First-principles data

- Li4GaAl3O8 (C2): r2SCAN net magnetization 0.00 μ_B/atom
- Ba4CrGeS8 (Pmc21): r2SCAN (remark: the magnetic order is undecided) net magnetization 0.14 μ_B/atom
- orthorhombic Hf31 O64 Pd1 (Cmm2, #35): r2SCAN net magnetization 0.00 μ_B/atom
- orthorhombic O5 Sn2 Zn1 (Cmcm, #63): HSE06 net magnetization 0.00 μ_B/atom
- orthorhombic Cs1 O3 V1 (Pbcm, #57): r2SCAN+rVV10 net magnetization 0.00 μ_B/atom
- tetragonal Bi3 O6 Y1 (I4̄2m, #121): r2SCAN+U net magnetization 0.00 μ_B/atom
- Na2Cd (P63/mmc): r2SCAN+rVV10 net magnetization 0.00 μ_B/atom
- monoclinic Na2 O6 Si1 U1 (P2₁/m, #11): r2SCAN net magnetization 0.00 μ_B/atom
- orthorhombic K2 S3 Sn1 (Pnma, #62): r2SCAN net magnetization 0.00 μ_B/atom
- monoclinic La5 O12 W2 (C2/m, #12): r2SCAN+U+rVV10 (remark: the magnetic order is undecided) net magnetization 0.05 μ_B/atom
- NaMgWN3 (Pca21): r2SCAN net magnetization 0.00 μ_B/atom
- hexagonal Ca2 Cu1 Ga2 P3 (P6̄m2, #187): r2SCAN net magnetization 0.00 μ_B/atom
- Sr3Ti2Ta2O12 (Pn-3m): HSE06 net magnetization 0.00 μ_B/atom
- CrSnNbO6 (P42nm): r2SCAN net magnetization 0.00 μ_B/atom
- HfTa2O7 (Pnma): r2SCAN net magnetization 0.00 μ_B/atom
- 2H-WSe2 (P63/mmc): r2SCAN+rVV10 net magnetization 0.00 μ_B/atom
- hexagonal Ag2 Na3 Ni1 Sn3 (P6̄2m, #189): r2SCAN net magnetization 0.00 μ_B/atom
- NaBiTe2 (R-3m): r2SCAN+rVV10 net magnetization 0.00 μ_B/atom
- CrSiTeO8 (P21/c): r2SCAN+rVV10 net magnetization 0.00 μ_B/atom
- hexagonal H3 Lu6 O12 Y1 (P6̄, #174): r2SCAN net magnetization 0.00 μ_B/atom
- tetragonal Au1 O4 V1 (P4/n, #85): r2SCAN net magnetization 0.00 μ_B/atom
- CaAlTaO5 (P21/c): r2SCAN net magnetization 0.00 μ_B/atom
- hexagonal Ge1 Lu1 (P6̄2m, #189): r2SCAN net magnetization 0.00 μ_B/atom
- tetragonal Ca1 Te3 Tl4 (I4/mcm, #140): r2SCAN+rVV10 net magnetization 0.00 μ_B/atom